Computed values

the (11$\bar{2}$0) Mg3 S1 Se1 Te1 surface in P3m1, #156 (6.4 Å slab) was studied in HSE06@PBE, where its computed lowest direct bandgap equals 3.168 eV.
The (100) surface of In2AlAs3 in I-4m2 (4.3 Å film) was studied in GGA-PBE, where its surface energy γ equals 0.42 J/m^2.